First-principles data

Task: estimate the HSE06 on r2SCAN+rVV10 geometries result for a slab model of the orthorhombic Pca21 ZrO2 (010) surface (free-standing, 8 cation layers) (polar along c, each face carrying 2 × 2 F in place of 2 O per 27 Å²) (remark: this method missed its lab check; the k-mesh can miss a band edge).
Answer: average bulk-referenced IP of the two surfaces 8.65 eV

Q: What does optB88-vdW//rev-vdW-DF2 give for Mo(N(CH3)2)3 adsorbed on Mo(111) (remark: the same calculation in rev-vdW-DF2 missed its lab check)?
A: The formation energy taking Mo(s), CH4(g), NH3(g) and H2(g) as the reference states is 1.71 eV.

Q: What does harmonic transition-state theory on RPBE//rev-vdW-DF2 give for the reaction O3* → O2* + O* on Rh(111) precovered with 6.0 Cl per nm² (1.01 nm² cell) (remark: an adsorbed state may be short-lived; it may split as it lands; the saddle has no imaginary mode on a rigid slab; the saddle is mainly another motion than the bond's breaking)?
A: The decadic logarithm of the forward rate coefficient in s⁻¹ at 200 °C is 11.2, the decadic logarithm of the forward rate coefficient in s⁻¹ at 300 °C is 11.4 and the decadic logarithm of the forward rate coefficient in s⁻¹ at 400 °C is 11.6.

Q: What does transition-state theory on ωB97M-V//r2SCAN+rVV10 give for Mo(CO)6 adsorbed on a full inhibitor layer of HCOOH (bound by HCOOH + NH2* → CHO2* + NH3; 4.3 per nm²), less one molecule per cell, on amorphous Si3N4 with surface densities of 4.3 NH2 and 4.3 NH per nm² (lateral cell area: 1.16 nm²) (remark: not checked against measurements; one patch of a glass that a learned potential made; the slab has a lower form; with estimated vibrations)?
A: The activation energy for molecular desorption from the Arrhenius equation at 250 °C is 0.60 eV, the lg(k_des/s⁻¹), molecular desorption, T = 150 °C is 9.3, the lg(k_des/s⁻¹), molecular desorption, T = 250 °C is 10.6 and the lg(k_des/s⁻¹), molecular desorption, T = 350 °C is 11.6.

Task: estimate the LDA on r2SCAN+rVV10 geometries result for the short-circuited Pd/o-Hf0.5Zr0.5O2/Pd heterostructure (polar Pca2_1 phase, all layers (111)-oriented) (6 cation layers thick, ordered alloy, fcc Pd strained to match the film, abrupt interfaces, single domain, polarization relative to cubic fluorite) (remark: the same calculation in r2SCAN+rVV10 missed its lab check; includes any change in the interface's bonding).
Answer: ferroelectric modulation of the electron barrier height (polarisation away from minus towards the electrode) 0.16 eV

Q: What does LAK on r2SCAN geometries give for an O atom (bonded to 1 In, 1 Ga and 1 Zn; 3.32 Å from the defect) at an O vacancy holding one H (charge +1; as H on metal; the missing O was bonded to 1 In, 1 Ga and 1 Zn; nearest metals Ga at 1.8 Å, In at 2.1 Å, Zn at 2.4 Å, In at 3.2 Å and Zn at 3.3 Å) in amorphous In-Ga-Zn oxide (In:Ga:Zn = 4:2:3) (remark: such values missed their lab check; a learned potential made the glass)?
A: The ¹⁷O quadrupolar coupling constant C_Q is 2.20 MHz.

Q: What does ωB97X-D3(BJ) give for gaseous SiH2(SH) (name: dihydrido(sulfanyl)silicon)?
A: The zero-point energy EZP is 0.680 eV, the lowest harmonic vibrational frequency is 240 1/cm and the maximum harmonic vibrational wavenumber is 2755 1/cm.

Task: estimate the ωB97M-V/SMD//B3LYP-D4 with no outer waters result for [Zr(NH3)(OH)4(H2O)](aq) (distorted Oh, singlet) → [Zr(NH3)(OH)4](aq) (TBP, singlet) (water in the balanced reaction taken as liquid) (remark: not checked against measurements).
Answer: standard Gibbs energy difference (products − reactants) at 25 °C 6.4 kJ mol⁻¹

Task: estimate the rev-vdW-DF2 result for the dissociation of adsorbed BHCl into adsorbed BCl and H on W(110) (remark: this method missed its lab check).
Answer: reaction barrier measured from the adsorbed reactant 0.21 eV

Task: estimate the a mean-field microkinetic model on r2SCAN+rVV10//rev-vdW-DF2 (worse than guessing on published processes) result for thermal ALD of Al3Ta on Al-terminated Al3Ta(110) using TaF5 and then AlH(CH3)2 (doses: 10 Pa for 2 s then 100 Pa for 10 s, with 5 s purges) (remark: this model missed its lab check; self-limited growth, off the film's composition, with solid TaC favoured).
Answer: net per-cycle Al growth at 200 °C 2.3 atoms/nm² and net per-cycle Ta growth at 200 °C 4.7 atoms/nm²

Task: estimate the r2SCAN+rVV10 result for the reaction C3H9OSi* + H2 → C3H10OSi + H* at a full inhibitor layer of hexamethyldisilazane (bound by SiMe3(NHSiMe3) + H* → SiC3H9* + SiC3H11N; 2.7 per nm²) on a-Al2O3 with a surface OH coverage of 7.2 per nm² (lateral cell area: 1.11 nm²) (remark: one patch of a glass that a learned potential made; the slab has a lower form).
Answer: newly formed H-Al bond length in the product 1.69 Å

Q: What does r2SCAN+rVV10 give for the reaction MoOF4 → MoOF3* + F* on a-Ta2O5 with a surface OH coverage of 4.7 per nm² (lateral cell area: 1.27 nm²) (remark: one patch of a glass that a learned potential made; the slab has a lower form)?
A: The newly formed Mo-O bond length in the product is 1.88 Å and the newly formed F-Ta bond length in the product is 1.92 Å.

Task: estimate the rev-vdW-DF2 on r2SCAN+rVV10 geometries result for lone cobalt atom on a free-standing one-layer 1T-HfSe2 membrane with two Se vacancies, one in each face and as near each other as possible (remark: the same calculation in r2SCAN+rVV10 missed its lab check; may not be converged; the empty opening is metastable).
Answer: adsorption energy at the most stable site, relative to the isolated atom (positive = bound) 5.25 eV, saddle-point energy for passing through, measured from the free-atom limit -3.96 eV, energy of the most strongly bound site measured from the adatom state on the pristine sheet -1.62 eV and energy of the penetration transition state referenced to the adatom on the pristine sheet -0.33 eV

Task: estimate the hybrid DFT (HSE06) result for substitutional Ru on the Mo site in freestanding 2H-MoS2 monolayer (remark: such sites, shapes and spins missed their lab check).
Answer: N_↑ − N_↓ (q = 0) 0.0 μ_B, nearest-neighbor distance of the Ru atom (to S) in the 0 charge state 2.30 Å, QB(Ru) at q = 0 0.56 e, N_↑ − N_↓ (q = -1) 1 μ_B, nearest-neighbor distance of the Ru atom (to S) in the -1 charge state 2.31 Å and QB(Ru) at q = -1 0.60 e

Q: What does DFT (r2SCAN) give for the 12 O atoms (those within 4 Å of the defect) at interstitial H (charge -1; as H on metal; nearest metals In at 1.9 Å, Zn at 1.9 Å, Zn at 2.5 Å, In at 3.2 Å and In at 3.3 Å) in InGaZnO4 (amorphous, quench rate = 3 K/ps) (remark: not checked against measurements; a learned potential made the glass; usually not the lowest form at this charge; includes a lasting rearrangement of the glass; without the cell's charged background, about 0.2 eV higher per unit of positive charge)?
A: The average defect-induced change in the initial-state O 1s binding energy of the same atoms is 0.01 eV.

Q: What does HISS give for near-interfacial V_O defect with one F atom added, a-SiO2 on a-InGaZnO4, model #2 (3.2 angstroms inside the InGaZnO4 (amorphous) from interface 1) (remark: one site in one model; includes a wider rearrangement of the stack; not checked against measurements)?
A: The F binding energy at fixed charge state q = +1 (free-atom reference, positive = bound) is 6.82 eV and the detachment energy of fluorine as a free atom when the Fermi level lies at the conduction band edge of amorphous InGaZnO4 is 5.91 eV.

Q: What does RPBE//rev-vdW-DF2 give for the Al/Ni-terminated NiAl(110) surface with adsorbed CpAl(N(CH3)2)2 (remark: the same calculation in rev-vdW-DF2 missed its lab check)?
A: The formation energy relative to gas-phase Al(N(CH3)2)2Cp is -0.37 eV and the formation energy taking Al(s), CH4(g), NH3(g) and H2(g) as the reference states is 10.59 eV.

Q: What does ωB97M-V//r2SCAN+rVV10 give for the reaction Hf(CH3COO)2* + F* + CH3COOH(g) → Hf(CH3COO)3* + HF(g) at a top Hf atom (originally bonded to 6 F) on HfF4 surface with (100) orientation (lateral cell area of 1.52 nm²) (remark: not checked against measurements)?
A: The ligand uptake energy (negative = exothermic) is -0.49 eV.

Task: estimate the B2GP-PLYP-D3(BJ)//ωB97X-D3(BJ) result for the gas-phase dissociative ionization e⁻ + Ni(C2Me2)(CO)2 → Ni(CO)2 + MeC≡CMe⁺ + 2 e⁻ (C2Me2: 2-butyne) (remark: not checked against measurements).
Answer: thermochemical threshold Eth(0 K) 11.05 eV

Task: estimate the B3LYP-D4/C-PCM with 12 explicit outer waters result for [Ru(HO2)(OH)(H2O)4]²⁺(aq) (octahedral, triplet, ligand bound by 1 O, protonated at O; ligand, in any protonation state: peroxide).
Answer: mean ruthenium–ligand oxygen bond length 1.891 Å, average Ru–OH bond length 1.885 Å, average Ru–OH₂ bond length 2.073 Å, H-bond count with outer waters (solute as donor) 9 and number of HOH···solute hydrogen bonds from the outer waters 1

Q: What does binary-encounter-Bethe (BEB) theory on Hartree-Fock orbitals with an ωB97M-V threshold give for gaseous MgH(NEtMe) (name: (ethylmethylamido)hydridomagnesium) (remark: not checked against measurements)?
A: The total cross section for ionization by electron impact at 50 eV is 13.5 Å², the total cross section for ionization by electron impact at 70 eV is 14.0 Å², the total cross section for ionization by electron impact at 100 eV is 13.4 Å², the total cross section for ionization by electron impact at 200 eV is 10.4 Å², the total cross section for ionization by electron impact at 500 eV is 5.97 Å² and the total cross section for ionization by electron impact at 1000 eV is 3.59 Å².

Task: estimate the r2SCAN+rVV10 result for the reaction Ru(EtCp)(NC4H4) → RuC11H13N(H)* (in which the surface's O-H bond parts, with what it took from the surface in brackets; Ru(EtCp)(NC4H4) = (ethylcyclopentadienyl)(pyrrolyl)ruthenium) on a-TiO2 with a surface OH coverage of 4.1 per nm² (lateral cell area: 1.46 nm²) (remark: not checked against measurements; one patch of a glass that a learned potential made).
Answer: reaction energy from the separated reactants to the adsorbed products -1.74 eV

Task: estimate the ωB97M-V//ωB97X-D3(BJ) result for the gas-phase ion-pair dissociation e⁻ + SO2F2 → SOF2⁺ + O⁻ + e⁻ (remark: not checked against measurements).
Answer: thermochemical threshold Eth(0 K) 14.79 eV

Task: estimate the harmonic transition-state theory on optB88-vdW//rev-vdW-DF2 result for the decomposition of chemisorbed or physisorbed Ir(C2H5)F5 to surface-bound Ir(C2H4)F5 and H on Al/Ir-terminated IrAl(110) (remark: the same calculation in rev-vdW-DF2 missed its lab check on barriers; the path may rise further; only an estimate, as no saddle converged; further bonds break past the saddle).
Answer: decadic logarithm of the forward rate coefficient in s⁻¹ at 200 °C 10.2, decadic logarithm of the forward rate coefficient in s⁻¹ at 300 °C 10.4, decadic logarithm of the forward rate coefficient in s⁻¹ at 400 °C 10.6 and log10 of the backward rate constant in site⁻¹ s⁻¹ at 300 °C and unit coverages 4.9

Task: estimate the harmonic transition-state theory on rev-vdW-DF2 result for the surface reaction CH3CO_ads → CH3_ads + CO_ads over Ru(0001) (remark: this method missed its lab check on barriers).
Answer: decadic logarithm of the forward rate coefficient in s⁻¹ at 200 °C 3.6, decadic logarithm of the forward rate coefficient in s⁻¹ at 300 °C 5.1, decadic logarithm of the forward rate coefficient in s⁻¹ at 400 °C 6.2 and log10 of the backward rate constant in site⁻¹ s⁻¹ at 300 °C and unit coverages -1.9

Task: estimate the CCSD(T)//ωB97X-D3(BJ) result for the unimolecular decomposition of Ru(O)H(g) to RuH(g) and O(g) (remark: not checked against measurements; some of this molecule's thresholds have a large triples correction).
Answer: dissociation energy at 0 K 4.99 eV

Task: estimate the rev-vdW-DF2 result for solid In2(C7H13N2)2(Me)4 (C7H13N2 has SMILES CC(C)[N-]C1=NCCC1) (P21/c molecular solid, 2 f.u. in each primitive cell, hypothetical packing borrowed from the analogous aluminum compound) (remark: the real compound may be bridged, and far less volatile).
Answer: D_calc 1.599 g/cm³ and lattice parameter along the unique axis 8.583 Å

Task: estimate the CCSD(T)//PBE0-D3(BJ) result for the gas-phase reaction BiH3 → BiH2 + H (remark: not checked against measurements).
Answer: BDE at 298 K 246.1 kJ mol⁻¹

Q: What does LAK on r2SCAN geometries give for an O atom (bonded to 2 In and 1 Ga at 1.83 to 2.13 Å) in a-InGaZnO (In:Ga:Zn = 1:4:1) (defect-free, melt-quenched sample 2) (remark: such values missed their lab check; a learned potential made the glass; the sign means little, as η is near 1)?
A: The ¹⁷O quadrupolar coupling constant C_Q is -3.90 MHz.

Task: estimate the r2SCAN + Kubo-Greenwood on PBEsol geometries result for Si lattice sites left vacant at random in Pd2Si (P-62m) (12.2 defects per 100 lattice sites, i.e. 37% of the Si sublattice, static lattice, directionally averaged) (remark: not checked against measurements; part may come from the host's own distortion; the lattice partly rebuilt itself on relaxing; a cell changed shape, which a film might not allow).
Answer: residual resistivity ρ0 91.2 uOhm cm and specific residual resistivity of the defects ρ0/c 7.5 μΩ cm per % of sites

Q: What does r2SCAN ΔSCF on r2SCAN+rVV10 geometries give for an N atom (in H2HfI2N; bonded to 2 H and Hf; accepting an H bond from O) of the adsorbed product of the step O-HfI3* + NH3 → O-HfI2(NH2)* + HI (earlier: HfI4 binds at O-H and loses I as HI) on (101) surface of α-cristobalite SiO2 with a single-silanol density of 4.9 nm⁻² (surface coverage 0.61 nm⁻²) (remark: its lab check passed, but had no case like this; the product may have lower forms)?
A: The N 1s XPS binding energy referred to the vacuum level of the surface before adsorption and calibrated to a single measured peak is 403.84 eV.

Q: What does ωB97X-D3(BJ) give for gaseous tBuCHO⁺ (doublet, cation of: 2,2-dimethylpropanal)?
A: The maximum Hirshfeld spin population on a single CH3 group is 0.06, the Hirshfeld spin density on the carbon bearing no hydrogen atoms is 0.19, the spin population (Hirshfeld) of the CH moiety is 0.21 and the Hirshfeld spin population ρ_spin(O) is 0.44.